Calculations on NbTi3O8 (C2/m) ((001)-plane biaxial strain: -1.2%) with DFT-PBEsol yield a mean atomic volume of 10.6 Å³/atom. Calculations on an ultrathin sheet of PtSe2 (uniaxial strain of +1% in the sheet plane, transverse to the shortest primitive vector) with GFN1-xTB (tight binding) yield a hole conductivity effective mass (directional harmonic mean) of 1.970 m0, an E_strain of 0.577 meV per atom and an in-plane uniaxial stress (+ tensile, − compressive) of 0.465 N/m.